At the LDA level, CaPb2Se3 [I4/mmm] (in the CaPb2S3 lattice) shows a theoretical VBM–CBM gap of 0.70 eV.
According to PBEsol, Ni4Pd3In3 [P2/m] (remark: without LO-TO splitting) has a highest phonon wavenumber at q = 0 (without LO–TO splitting) of 259 cm⁻¹.
According to r2SCAN+rVV10, Cr3AlN2 [P6_3/mmc] (in the Ti3AlN2 lattice) has a net spin moment of 1.33 Bohr magnetons per atom.
At the LDA level, Ta2TiCo9 [R3m] shows an average volume per atom of 11.0 A^3/atom.
According to PET-OMAD-S (machine-learned potential), In4Ga2P3As3 [P3m1] has a frequency of the lowest Γ-point optical mode (negative values denote imaginary frequencies) of 30.04 cm⁻¹.
According to HISS, Co2Ru2GeSi [P4mm] (in the Co2Ni2GeSi lattice) has a theoretical VBM–CBM gap of 0.00 eV.
At the r²SCAN level, Ti8Ir [I4/mmm] shows a density of states N(E) averaged over approximately EF ± 0.2 eV of 1.677 states/eV per atom.
According to MACE-MPA-0 (machine-learned potential), TiWAl6 [C2/m] has a formation energy per atom of -0.30 eV/atom.